Simulation summary

Calculations on Bi2 Ge1 Se2 Te2 (No. 119) with PET-OMAD-S (machine-learned potential) yield a softest optical mode frequency at q = 0 (negative if unstable) of -113.3 cm^-1.
With MACE-MPA-0 (machine-learned potential), we obtain for In1 Mg2 Pd1 (No. 216) a softest optical mode frequency at q = 0 (negative if unstable) of 81.19 cm^-1.